DFT results

Calculations on an O atom (bonded to 3 Ga; 3.38 Å from the defect) at interstitial H (charge +1; as a hydroxyl; nearest metals Ga at 2.3 Å, Ga at 2.3 Å, Ga at 2.8 Å, Ga at 2.8 Å and Ga at 3.2 Å) in Ga₂O₃ (amorphous) with LAK on r2SCAN geometries (remark: such values missed their lab check; a learned potential made the glass) yield a quadrupole coupling C_Q of ¹⁷O of 5.53 MHz.

With r2SCAN on HSE06 geometries, we obtain for a Si vacancy (VSi) in Si (charge +1, spin 1/2, about D2d symmetry, nucleus: Si with 4 Si at 2.35 to 2.39 Å, 3.9 Å from the atom with the most spin, mean of 8 alike) (remark: the ground state is unsure; may not be the lowest state of this charge; not fully relaxed; not the lowest state that a search found) a net spin on the atom (in its Voronoi cell) of 0.015 electrons.

Calculations on the reaction CH2ICHO* → CH2ICH* + O* on Ru(0001) with r2SCAN+rVV10//rev-vdW-DF2 (remark: the same calculation in rev-vdW-DF2 missed its lab check; further bonds break past the saddle) yield an activation barrier from the adsorbed reactant of 1.61 eV and an energy of the transition state relative to the gas-phase reactant of -0.87 eV.

With r2SCAN+rVV10, we obtain for tris(acetylacetonato)ruthenium adsorbed on a full inhibitor layer of bis(dimethylamino)dimethylsilane (bound by SiMe2(NMe2)2 + H* → SiC4H12N* + C2H7N; 2.1 per nm²), less one molecule per cell, on amorphous SiO₂ surface with an OH density of 4.1 nm⁻² (1.45 nm² surface unit cell) (remark: one patch of a glass that a learned potential made; the reference layer relaxed to a lower form; the slab has a lower form) a shortest distance from the molecule's O to the surface's H of 1.69 Å, a height of the precursor's Ru above the undisturbed layer's top heavy atom of -0.1 Å and a net Bader charge of the adsorbed molecule of 0.03 e.

With PBEsol at r2SCAN's lattice, we obtain for the F-Ti pair (FC–TiSi) in 4H-SiC (4H polytype, charge -1, C1 symmetry, atom: the defect's F, with 1 Si and 1 Ti as neighbours) a single-atom (Einstein) wavenumber (stiffest axis, with all other atoms held) of 676 cm-1.

With r2SCAN-D4//ωB97X-D3(BJ), we obtain for the gas-phase dissociative ionization e⁻ + ZnH(SiMe3) → ZnH + SiMe3⁺ + 2 e⁻ (remark: not checked against measurements) a thermochemical threshold energy at 0 K of 8.98 eV.

Calculations on a Ga atom (bonded to 4 O; 3.54 Å from the defect) at an O vacancy (charge 0; the missing O was bonded to 3 In and 1 Zn; nearest metals Zn at 1.7 Å, In at 1.8 Å, In at 2.6 Å, In at 3.1 Å and In at 3.3 Å) in a-InGaZnO₄ obtained at a quenching rate of 3 K ps⁻¹ with HSE06 on r2SCAN geometries (remark: such values missed their lab check; a learned potential made the glass; the sign means little, as η is near 1) yield a quadrupole coupling C_Q of ⁷¹Ga of -11.5 MHz.

Calculations on an O atom (neighbours Zn at 2.00 Å (which has 4 O), Zn at 2.05 Å (4 O), In at 2.11 Å (5 O), In at 2.20 Å (5 O); 2.52 Å from the defect) at interstitial H (charge 0; as H on metal; nearest metals Zn at 1.9 Å, In at 2.1 Å, In at 2.4 Å, Zn at 2.8 Å and In at 3.3 Å) in amorphous In-Ga-Zn oxide (In:Ga:Zn = 3:1:2) with HSE06 on r2SCAN geometries (remark: a learned potential made the glass; the structure isn't a minimum in HSE06; this form is never the stable one in HSE06) yield a net s spin on the atom (in its PAW sphere) of 0.004 electrons and a net p spin on the atom (in its PAW sphere) of 0.098 electrons.

Calculations on the reaction La* + 3 F* + Si(CH3)3(OCH3)(g) → La vacancy + LaF2(OCH3)(g) + SiF(CH3)3(g) at a top La atom (originally bonded to 9 F) on (0001) surface of LaF₃ (surface unit cell of 1.33 nm²) with RPBE//r2SCAN+rVV10 (remark: r2SCAN+rVV10 missed its lab check on which materials etch) yield an overall reaction energy per atom removed of 3.08 eV.

With ωB97M(2)//PBE0-D3(BJ), we obtain for the gas-phase reaction SiMe3(NHEt) → SiMe3 + NHEt (remark: not checked against measurements) a bond dissociation enthalpy at 298 K of 430.8 kJ/mol.

Calculations on interstitial O in amorphous In-Ga-Zn oxide (In:Ga:Zn = 1:4:1) (at a site where it rests at charge 0 as a peroxide ion, with O bonded to Ga at 1.91 Å, Zn at 1.94 Å, and O bonded to Ga at 1.86 Å, In at 2.26 Å) with HSE06 (remark: a learned potential made the glass; not checked against measurements, and a related check on crystals missed; a single hole may be bound too weakly; one site in one model) yield a transition level below conduction band (-1/-2) of 1.74 eV and a transition level above valence band (-1/-2) of 1.25 eV.

With DD-r2SCAN, we obtain for the B-H pair (B_C–Hᵢ) in diamond (C) (lowest-energy configuration for each charge state) (remark: the pair may not be bound) a lowest principal value of the elastic dipole (positive if it expands the crystal) (charge -2, Fermi level at the valence band top) of 8.5 eV, a middle principal value of the elastic dipole (positive if it expands the crystal) (charge -2, Fermi level at the valence band top) of 8.7 eV and a highest principal value of the elastic dipole (positive if it expands the crystal) (charge -2, Fermi level at the valence band top) of 47.8 eV.

With r2SCAN+rVV10, we obtain for the 180° domain wall on (100) in polar orthorhombic (Pca21) ZrO₂ (unflipped tetragonal pattern, half-cell-shifted polar layers, under 0% (a) and +3% (b) strain orthogonal to the polar axis) a mean bond length of Zr (inside a domain) of 2.175 Å and a mean bond length of Zr (at the wall) of 2.190 Å.

With rev-vdW-DF2//r2SCAN+rVV10, we obtain for benzene adsorbed on bare anatase TiO2(101) (coverage 0.86 per nm², intact) an adsorption energy (negative if bound) of -0.49 eV.

With transition-state theory on optB88-vdW//r2SCAN+rVV10, we obtain for the reaction O-[C4H12NSi]* + HfCp2Cl2 → O-Hf(C5H5)2Cl* + [C4H12NSi]Cl (HfCp2Cl2 = dichlorobis(cyclopentadienyl)hafnium) at a full inhibitor layer of bis(dimethylamino)dimethylsilane (bound by SiMe2(NMe2)2 + H* → SiC4H12N* + C2H7N; 1.7 per nm²), less one molecule per cell, on amorphous HfO2 with 6.7 OH per nm² (1.19 nm² cell, gas at 10 Pa) (remark: not checked against measurements; an unconfirmed saddle; one patch of a glass that a learned potential made; with estimated vibrations) a log10 of the rate constant of the reaction from the adsorbed state in s⁻¹ (250 °C) of -11.0.

Calculations on dissociative electron capture by gaseous FeOF to give FeF + O⁻ with CCSD(T)//ωB97X-D3(BJ) (remark: not checked against measurements; some of this molecule's thresholds have a large triples correction; a ground state's spin is unsure) yield a thermochemical threshold energy at 0 K of 3.22 eV.

With scalar-relativistic r2SCAN, we obtain for an isolated Ne⁰–Lu⁰ atom pair (lowest electronic state found, unrestricted calculation) an expectation value of S² (0.6 Å apart) of 0.76, an expectation value of S² (0.7 Å apart) of 1.76, an expectation value of S² (0.8 Å apart) of 1.76, an expectation value of S² (0.9 Å apart) of 0.80, an expectation value of S² (1 Å apart) of 0.77 and an expectation value of S² (1.1 Å apart) of 0.77.

Calculations on H interstitial in amorphous In-Zn-O (In:Zn = 1:5) (150-atom supercell, sample 3, EF at the CBM, referenced to ½H₂) with HSE06 (relaxed in HSE06) (remark: a learned potential made the glass; the activation energy is too high, to judge by measurements) yield a lowest formation energy plus long-range migration barrier (charge +1) of 0.15 eV.

Calculations on a Si atom (bonded to 3 N at 1.75 to 1.77 Å and 1 Si at 2.46 Å; 1.8 Å from the defect's centre; 2.2 Å into the amorphous Si3N4 from the interface at the Ga face (0001) of GaN) at an N vacancy (charge +1; 1.5 Å into the amorphous Si3N4 from the interface at the Ga face (0001) of GaN) in a stack of Si₃N₄/GaN stack with interfaces on the polar GaN faces with PBEsol ΔSCF on HSE06 geometries (remark: atoms' shifts narrowly missed their lab check; one small model of the interface; a bond of the stack has broken; the frozen core made Si's shifts 12% too large in test molecules) yield a core-level Si 2p binding-energy shift (relative to the same atom without the defect) of -0.35 eV, an initial-state part of the Si 2p shift (relative to the same atom without the defect) of -0.08 eV and a final-state (screening) part of the Si 2p shift (relative to the same atom without the defect) of -0.27 eV.

Calculations on the reaction O-H* + Hf(NMe2)4 → O-Hf(NMe2)3* + HNMe2 (Hf(NMe2)4 = tetrakis(dimethylamido)hafnium) at a full inhibitor layer of (dimethylamino)trimethylsilane (bound by SiMe3(NMe2) + H* → SiC3H9* + C2H7N; 2.0 per nm²) on (0001) surface of β-Si₃N₄ with 6.0 OH and 6.0 NH groups per square nanometre (1.50 nm² surface unit cell) with ωB97M-V//r2SCAN+rVV10 (remark: not checked against measurements; from a constrained structure, not a true saddle; the slab has a lower form) yield a transition-state energy (relative to the separated reactants) of 0.45 eV, an activation barrier (from the adsorbed state) of 1.06 eV and a shift of the transition-state energy by the inhibitor (inhibited less uninhibited surface, each at its best site) of 1.31 eV.

With HSE06 on r2SCAN geometries, we obtain for an In atom (neighbours O at 2.08, 2.09, 2.13, 2.33 and 2.49 Å; nearest metal In at 3.18 Å; 2.14 Å from the defect) with the most spin in its sphere at an O vacancy (charge +1; the missing O was bonded to 3 In; nearest metals In at 2.1 Å, In at 2.4 Å, In at 3.2 Å, In at 3.3 Å and Ga at 3.5 Å) in amorphous In-Ga-Zn oxide (In:Ga:Zn = 3:2:1) (remark: not checked against measurements; a learned potential made the glass; it may ionize in a larger cell; this method's Ga and In couplings were 30 to 70% too small in two measured radicals; the isotropic part lacks core polarization; this form is never the stable one in HSE06) an isotropic ¹¹⁵In hyperfine coupling of 2444 MHz, a principal ¹¹⁵In hyperfine value (smallest in size) of 2398 MHz, a principal ¹¹⁵In hyperfine value (middle in size) of 2400 MHz and a principal ¹¹⁵In hyperfine value (largest in size) of 2535 MHz.

With ωB97M-V//ωB97X-D3(BJ), we obtain for the gas-phase dissociative electron attachment e⁻ + GeH3(SiMe3) → GeH2(SiMe3)⁻ + H (remark: not checked against measurements) a thermochemical threshold energy at 0 K of 1.71 eV.

Calculations on C49 ZrSi₂ with r2SCAN + Boltzmann transport (remark: this method missed its lab check) yield a phonon-limited resistivity at 673 K (along a) of 37.2 μΩ cm, a phonon-limited resistivity at 673 K (along b) of 88.8 μΩ cm, a phonon-limited resistivity at 673 K (along c) of 30.8 μΩ cm and a phonon-limited resistivity at 673 K (averaged over directions) of 42.5 μΩ cm.

With RPBE, we obtain for one Au atom adsorbed on the (111) face of TiN terminated by NH in place of every atom of the next N plane (without surface reaction) (remark: the same calculation in r2SCAN+rVV10 missed its lab check; an idealized termination) a binding energy against the free atom (positive if bound) of 1.13 eV.

Calculations on a C atom (bonded to 3 H and Si; one of 4 alike) of intact adsorbed SiMe3(NHSiMe3) on bare C54-phase TiSi₂(001) (adsorbed at an areal density of 0.64/nm²) with PBEsol ΔSCF on r2SCAN+rVV10 geometries (remark: its lab check passed, but had no case like this; the thin slab distorts; the surface is metastable, as it has a lower form; a bond of the surface opens; the hole is probably overscreened in this small cell) yield a core-level C 1s binding energy (from the Fermi level, calibrated to one measured line) of 284.92 eV.

With PBE0-D3(BJ)//ωB97X-D3(BJ), we obtain for the gas-phase ion-pair formation e⁻ + TaMeCl4 → TaCl4⁺ + CH3⁻ + e⁻ (remark: not checked against measurements) a thermochemical threshold energy at 0 K of 9.52 eV.

With r2SCAN+rVV10, we obtain for the etch step *PtCl3 + *Cl → PtCl4(g) (the Pt is an adatom, and takes Cl from the terrace) on Pt(111) with a terrace Cl density of 3.7 per nm² (surface unit cell of 1.07 nm²) (remark: not checked against measurements; its electronic state is in doubt) a reaction energy (to the adsorbed products, before desorption) of 0.09 eV and a reaction energy (to the adsorbed product in its lowest form found) of -0.14 eV.

Calculations on the gas-phase dissociative ionization e⁻ + In(O)Me → InO + CH3⁺ + 2 e⁻ with B2GP-PLYP-D3(BJ)//ωB97X-D3(BJ) (remark: not checked against measurements) yield a thermochemical threshold energy at 0 K of 12.11 eV.

With r²SCAN, we obtain for an O atom (bonded to 1 In, 1 Ga and 1 Zn; 2.25 Å from the defect) at an O vacancy holding two H (charge +2; as one H on metal and a hydroxyl; the missing O was bonded to 1 Ga and 3 Zn; nearest metals Ga at 1.8 Å, Zn at 2.1 Å, Zn at 2.3 Å, Zn at 2.8 Å and Zn at 3.3 Å) in amorphous In-Ga-Zn-O (In:Ga:Zn = 1:3:6) (remark: not checked against measurements; a learned potential made the glass; the structure isn't a minimum in HSE06; without the cell's charged background, about 0.2 eV higher per unit of positive charge; with the core hole its sign may differ) an initial-state O 1s binding-energy shift (relative to its element's mean in the defect-free film) of -0.36 eV and an initial-state O 1s binding-energy shift (relative to the same atom without the defect) of 0.14 eV.

With ωB97M-V/SMD//B3LYP-D4 with no outer waters, we obtain for the aqueous conversion of [Sn(C3H2O4)(OH)2(H2O)2] (octahedral, singlet, ligand bound by 2 carboxyl O) to [Sn(C3H3O4)(OH)3(H2O)2] (octahedral, singlet, ligand bound by 1 carboxyl O, protonated at carboxyl O) (balanced by liquid water; ligand, in any protonation state: malonate) (remark: not checked against measurements) a standard Gibbs energy change at 25 °C of 13.6 kJ/mol.

Calculations on a C atom (in C10H14CuO4; bonded to 3 H and C, and to Mo of the surface) of the adsorbed product of the step Cu(acac)2 → Cu(acac)* + acac* on clean (110) surface of molybdenum (adsorbed at an areal density of 0.89/nm²) with r2SCAN+rVV10 (remark: the product may have lower forms) yield a shortest bond length C-H of 1.09 Å, a longest bond length C-H of 1.16 Å, a bond length C-C of 1.51 Å, a bond length C-Mo (to the surface) of 2.57 Å and a height above the adsorbate-free surface's top heavy atom of 2.6 Å.

With transition-state theory on r2SCAN+rVV10, we obtain for HfI4 adsorbed on bare Co(0001) (0.84 nm² cell) a Arrhenius activation energy of molecular desorption (250 °C) of 4.23 eV, a log10 of the prefactor of molecular desorption in s⁻¹ (250 °C) of 17.4, a log10 of the rate constant of molecular desorption in s⁻¹ (150 °C) of -33.1, a log10 of the rate constant of molecular desorption in s⁻¹ (250 °C) of -23.4, a log10 of the rate constant of molecular desorption in s⁻¹ (350 °C) of -16.9 and a log10 of the rate constant of molecular desorption in s⁻¹ (450 °C) of -12.2.